First-principles data

C26H16N4O4 (No. 2) by r²SCAN+rVV10 -> elastic constant (C44) 9.5 GPa, elastic constant (C55) 10.5 GPa, elastic constant (C66) 9.5 GPa, elastic constant (C14) 0.4 GPa, elastic constant (C15) 5.3 GPa, elastic constant (C16) -2.0 GPa
SrIn2GeSi (No. 156) by DFT-r2SCAN -> elastic constant (C11) 106 GPa, elastic constant (C12) 28.6 GPa, elastic constant (C13) 26.9 GPa, elastic constant (C33) 76.3 GPa, elastic constant (C44) 23.5 GPa, elastic constant (C14) 2.1 GPa
MgPd2 (Pnma) by DFT-r2SCAN -> elastic constant (C44) 66.0 GPa, elastic constant (C55) 20.8 GPa, elastic constant (C66) 62.0 GPa
cobalt vanadium oxide CoV5O12 (No. 1) by r²SCAN+U -> elastic constant (C24) 5.7 GPa, elastic constant (C25) -6.5 GPa, elastic constant (C26) 9.9 GPa, elastic constant (C34) 6.5 GPa, elastic constant (C35) 10.4 GPa, elastic constant (C36) -4.7 GPa
LaSiO3F (No. 190) by DFT-r2SCAN -> elastic constant (C11) 175 GPa, elastic constant (C12) 94.1 GPa, elastic constant (C13) 69.2 GPa, elastic constant (C33) 205 GPa, elastic constant (C44) 45.6 GPa
C5H6N2O4 (C2/c) by r²SCAN+rVV10 -> elastic constant (C11) 39.6 GPa, elastic constant (C12) 8.1 GPa, elastic constant (C13) 10.1 GPa, elastic constant (C22) 37.2 GPa, elastic constant (C23) 4.3 GPa, elastic constant (C33) 23.6 GPa
strontium palladium antimonide Sr2Pd2Sb (No. 15) by r²SCAN+rVV10 -> elastic constant (C46) 3.2 GPa
yttrium scandium sulfide Y3Sc4S8 (No. 12) by DFT-r2SCAN -> elastic constant (C46) 0.4 GPa